DFT results

Q: What does ωB97M-V/SMD//B3LYP-D4 give for the aqueous cleavage of the Si-Si bond of Si(SiH3)2F-SiH3 (a cluster model of silicon) by water (3 further explicit waters, in pure water, associative path) (remark: this method missed its lab check)?
A: The Δ‡G at 25 °C (greatest increase from the reactants or any preceding local minimum) is 101.9 kJ/mol and the log10(k_Eyring/s⁻¹) per bond at 25 °C in pure water is -5.1.

Q: What does r2SCAN-D4/SMD//B3LYP-D4 give for the aqueous cleavage of the Si-N bond of Si(NH2)3-NH2 (a cluster model of silicon nitride) by acetic acid (1 M etchant, 3 more waters treated explicitly, associative channel, distinct from the lowest-lying path found) (remark: this method missed its lab check; ωB97M-V's Si-N barriers are far below those from measured etch rates)?
A: The Δ‡G at 25 °C (greatest increase from the reactants or any preceding local minimum) is 23.1 kJ/mol.

Q: What does ωB97M-V/C-PCM//B3LYP-D4 give for aqueous Si–O scission in a Si(OSiH3)2F-OSiH3 cluster used to model SiO2 (H2O as the attacking species, H2PO4⁻ as the assisting anion) (3 added explicit waters, c(etchant) = 1 mol/L, along the associative path) (remark: this method missed its lab check)?
A: The Δ‡G at 25 °C (greatest increase from the reactants or any preceding local minimum) is 57.0 kJ/mol and the decadic logarithm of the Eyring–Polanyi rate per bond in s⁻¹ at 25 °C with etchant at 1 mol dm⁻³ is 2.8.

Q: What does r2SCAN-D4/SMD//B3LYP-D4 give for the aqueous oxidation of the Ge-Si bond of Ge(SiH3)(OH)2-SiH3 (a cluster model of SiGe) by H2O2 (3 further explicit waters, etchant at 1 mol/L, an alternative to the lowest path found, multistep oxidation) (remark: this method missed its lab check; ωB97M-V's barriers for Ge and SiGe are far above those from measured etch rates)?
A: The Δ‡G at 25 °C (greatest increase from the reactants or any preceding local minimum) is 67.5 kJ/mol.

Task: estimate the PBE0-D3(BJ)/SMD//B3LYP-D4 result for the aqueous cleavage of the Si-C bond of Si(OH)3-CH2Cl (a cluster model of a low-k film, as made or after a plasma) by water (+3 explicit H2O, pure H2O, associative, not the lowest path found) (remark: this method missed its lab check).
Answer: Δ‡G at 25 °C (greatest increase from the reactants or any preceding local minimum) 167.3 kJ/mol

Task: estimate the PBE0-D3(BJ)/SMD//B3LYP-D4 result for the aqueous-phase hydrolysis of the Si-O linkage by water in the Si(OH)F2-OSiH3 cluster representing SiO2 (associative mechanism, in pure water, 3 extra water molecules treated explicitly) (remark: this method missed its lab check).
Answer: Δ‡G at 25 °C (greatest increase from the reactants or any preceding local minimum) 44.3 kJ/mol and log10(k_Eyring/s⁻¹) per bond at 25 °C in pure water 5.0

Task: estimate the ωB97M-V/SMD//B3LYP-D4 result for acidic Hf–O hydrolysis (cluster: Hf(OH)2F-OHf(OH)3, model for: HfO2, etchant: aq. H3O⁺) (hydrolytic pathway, 1 M etchant, 3 added explicit waters) (remark: this method missed its lab check; the metal has fewer neighbors than in many solids, so may react far more easily than its film; the metal may hold too few waters; ωB97M-V's barriers on metals are below measured ones; forms with a further bridge, which can be much lower, were left out).
Answer: Δ‡G at 25 °C (greatest increase from the reactants or any preceding local minimum) 66.1 kJ/mol and decadic logarithm of the Eyring–Polanyi rate per bond in s⁻¹ at 25 °C with etchant at 1 mol dm⁻³ 1.2

Q: What does LC-ωPBE-D3(BJ)/SMD//B3LYP-D4 give for the aqueous cleavage of the In-N bond of In(OH)F(H2O)-NHIn(OH)2(H2O) (a cluster model of InN) by HF (3 further explicit waters, etchant at 1 mol/L, a path on which the metal first binds the new group) (remark: this method missed its lab check; the metal has fewer neighbors than in many solids, so may react far more easily than its film; the metal may hold too few waters; ωB97M-V's barriers on metals are below measured ones; forms with a further bridge, which can be much lower, were left out)?
A: The Δ‡G at 25 °C (greatest increase from the reactants or any preceding local minimum) is 61.7 kJ/mol and the decadic logarithm of the Eyring–Polanyi rate per bond in s⁻¹ at 25 °C with etchant at 1 mol dm⁻³ is 2.0.

Q: What does ωB97M-V/SMD//B3LYP-D4 give for H3O⁺-assisted cleavage of the Si–O bond by HF in water for the Si(OH)3-OSiH3 cluster model of SiO2 (3 more waters included explicitly, 1 mol dm⁻³ etchant with its components already associated, proceeds associatively, not by the lowest path found) (remark: this method missed its lab check)?
A: The Δ‡G at 25 °C (greatest increase from the reactants or any preceding local minimum) is 63.7 kJ/mol.

Task: estimate the ωB97M-V/SMD//B3LYP-D4 result for the aqueous cleavage of the Si-O bond of Si(NHSiH3)2(OH)-OSiH3 (a cluster model of silicon oxynitride) by HF (3 further explicit waters, etchant at 1 mol/L, an alternative to the lowest path found, associative path) (remark: this method missed its lab check).
Answer: Δ‡G at 25 °C (greatest increase from the reactants or any preceding local minimum) 54.3 kJ/mol

Q: What does ωB97M-V/C-PCM//B3LYP-D4 give for the aqueous cleavage of the Hf-N bond of Hf(NH2)3-NHHf(NH2)3 (a cluster model of a nitrogen-rich nitride of Hf) by H3PO4 (pathway other than the lowest located, new ligand first coordinates at the metal center, 3 additional waters treated explicitly, 1 molar etchant) (remark: this method missed its lab check; the metal has fewer neighbors than in many solids, so may react far more easily than its film; the metal may hold too few waters; ωB97M-V's barriers on metals are below measured ones; forms with a further bridge, which can be much lower, were left out)?
A: The Δ‡G at 25 °C (greatest increase from the reactants or any preceding local minimum) is 90.9 kJ/mol.

Task: estimate the r2SCAN-D4/SMD//B3LYP-D4 result for the aqueous reaction SiF3-N(SiH3)2 + HF + H3O⁺ (Si–N cleavage, silicon nitride cluster model) (3 more waters included explicitly, 1 mol dm⁻³ etchant with its components already associated, proceeds associatively, not by the lowest path found) (remark: this method missed its lab check; ωB97M-V's Si-N barriers are far below those from measured etch rates).
Answer: Δ‡G at 25 °C (greatest increase from the reactants or any preceding local minimum) 47.1 kJ/mol

Task: estimate the LC-ωPBE-D3(BJ)/SMD//B3LYP-D4 result for aqueous-phase Si–H bond breaking induced by OH⁻ in the Si(GeH3)2F–H cluster representing SiGe (3 added explicit waters, c(etchant) = 1 mol/L, along the associative path) (remark: this method missed its lab check).
Answer: Δ‡G at 25 °C (greatest increase from the reactants or any preceding local minimum) 56.5 kJ/mol and decadic logarithm of the Eyring–Polanyi rate per bond in s⁻¹ at 25 °C with etchant at 1 mol dm⁻³ 2.9

Q: What does ωB97M-V/C-PCM//B3LYP-D4 give for the Nb–N hydrolysis step in wet etching of surface-oxidized niobium nitride by pure water (NbO(OH)2-NHNbO(OH)2 cluster) (+3 explicit H2O, pure H2O, hydrolysis) (remark: this method missed its lab check; the metal has fewer neighbors than in many solids, so may react far more easily than its film; the metal may hold too few waters; ωB97M-V's barriers on metals are below measured ones; forms with a further bridge, which can be much lower, were left out)?
A: The Δ‡G at 25 °C (greatest increase from the reactants or any preceding local minimum) is 27.8 kJ/mol and the log10(k_Eyring/s⁻¹) per bond at 25 °C in pure water is 7.9.

Q: What does ωB97M-V/C-PCM//B3LYP-D4 give for the wet-etch step in which aqueous F⁻ breaks the Si-O bond of the SiO2 cluster model Si(OH)2F-OSiH3 (3 added explicit waters, c(etchant) = 1 mol/L, along the associative path) (remark: this method missed its lab check)?
A: The Δ‡G at 25 °C (greatest increase from the reactants or any preceding local minimum) is 51.3 kJ/mol and the decadic logarithm of the Eyring–Polanyi rate per bond in s⁻¹ at 25 °C with etchant at 1 mol dm⁻³ is 3.8.

Task: estimate the ωB97M-V/C-PCM//B3LYP-D4 result for the aqueous cleavage of the Si-O bond of Si(NH2)3-OSiH3 (a cluster model of silicon oxynitride) by HF2⁻ (3 further explicit waters, etchant at 1 mol/L, an alternative to the lowest path found, associative path) (remark: this method missed its lab check).
Answer: Δ‡G at 25 °C (greatest increase from the reactants or any preceding local minimum) 85.8 kJ/mol